r2SCAN gives the ZrMnSi(101) surface in Pnma, No. 62 a surface energy of 2.2 J/m2.